β-phase Si₃N₄ (0001) surface with areal densities of 6.0 NH₂/nm² and 6.0 NH/nm², band of the N-H stretch of hydrogen-bonded NH2 bonded to Hf and Si (the higher in wavenumber of 2 such; one mode per cell) at the reacting site after the step N-HfCl(NH2)2* + NH3 → N-Hf(NH2)3* + HCl (earlier: HfCl4 binds at N-H and loses Cl as HCl, then NH3 replaces the grafted group's Cl with NH2, releasing HCl (twice)), A_cell = 1.5 nm² by r2SCAN+rVV10 (remark: not checked against measurements; the product may have lower forms) → IR intensity per cell from the dynamic dipole normal to the surface 14 km/mol
(0001) face of hexagonal-phase La₂O₃ after hydroxylation, with OH at an areal density of 10.0 nm⁻², O atom (in HO2; bonded to O, and to 3 La of the surface) of the adsorbed product of the step OH* + H2O2 → OOH* + H2O, 0.83 nm⁻² coverage by HSE06 ΔSCF on r2SCAN+rVV10 geometries (remark: its lab check passed, but had no case like this; one of several forms of this termination; the surface is metastable, as it has a lower form; the substrate's O line converged slowly; the product may have lower forms; a little less sure, as it converged slowly) → O 1s binding energy shift relative to the substrate peak 3.23 eV
monoclinic HfO₂ (space group P2₁/c, #14), Zr–C complex (ZrHf–CO), charge +3, spin 1/2, on the O site with 3 Hf at a mean 2.08 Å, about C1 symmetry, nucleus: Hf with 7 O at 2.07 to 2.20 Å, 2.91 Å from the atom with the most spin by r2SCAN on HSE06 geometries (remark: the isotropic part lacks core polarization) → isotropic hyperfine coupling constant of ¹⁷⁷Hf 15.0 MHz, dipolar ¹⁷⁷Hf hyperfine coupling constant T (A∥ = a_iso + 2T) 1.67 MHz
ZrO₂ in non-crystalline form, reaction Zr-O + HBr → Zr-Br + H-O of one molecule with one Zr-O bond, lowest identified by screening such bonds by rev-vdW-DF2 on r2SCAN+rVV10 geometries (remark: the same calculation in r2SCAN+rVV10 missed its lab check on reaction energies; a learned potential made the glass; the search is unsure in glasses with a metal; the attacked bond doesn't fully break) → overall reaction energy from the free gas molecule and guest-free glass to the product (negative if downhill) -0.26 eV
Si dangling bond bonded to two Si atoms and one Ge atom near the SiO₂/strained Si₀.₇₅Ge₀.₂₅(110) interface, Si₀.₇₅Ge₀.₂₅ at the in-plane lattice constant of Si, 0.8 Å into the Si0.75Ge0.25 from interface 2, total charge +1, reaction: Si-H → bare Si + H in a nearby bond by HSE06 (remark: one path at one site in one model; an end point may not be fully relaxed; the climb out of an intermediate well exceeds this barrier; more than one step, with one saddle converged; the products have a lower arrangement; this method missed its lab check) → energy of the transition state relative to the final state 0.60 eV
unbroken Si-O bond near the Si₄O₅N₂-on-Si(001) interface, 1.4 Å into the amorphous Si4O5N2 from interface 1, total charge 0, reaction: among the atoms of Si-O + H2O, a step that breaks O-H and forms Si-O and O-H by r2SCAN (remark: one path at one site in one model; a more direct path may be much lower; only H's modes are counted; not checked against measurements) → ΔZPE of the forward barrier for H -0.121 eV, zero-point energy correction to the forward activation energy, with deuterium -0.085 eV, zero-point contribution to the barrier of the back reaction with hydrogen -0.114 eV, ΔZPE of the reverse barrier with deuterium -0.081 eV, zero-point energy of the products minus that of the reactants, with hydrogen -0.006 eV, ZPE correction to the reaction energy (D) -0.005 eV
Langmuir–Hinshelwood step MoO₂Cl₂* + Si* → MoO₂Cl* + SiCl* on the (321) surface of Mo precovered with 5.4 Si per nm², lateral cell area: 1.11 nm² by optB88-vdW//rev-vdW-DF2 (remark: the same calculation in rev-vdW-DF2 missed its lab check on clean surfaces' barriers; the barrier may be too low, as DFT didn't follow the whole path) → ETS(covered) − ETS(clean), both relative to the gas phase 3.05 eV
the reaction NiCp(NO)* → Ni(cyclo[CCHCHCHCH])(NO)* + H* on Ni/Si-terminated NiSi(111) precovered with 1.9 (Cp) per nm², 1.54 nm² cell by harmonic transition-state theory on RPBE//rev-vdW-DF2 (remark: may be too fast, as any rise to the separated fragments isn't counted) → lg(k_fwd/s⁻¹) at 200 °C -3.2, lg(k_fwd/s⁻¹) at 300 °C -0.4, lg(k_fwd/s⁻¹) at 400 °C 1.5, log10 of the reactive uptake coefficient at 300 °C, excluding site blocking by the layer -9.1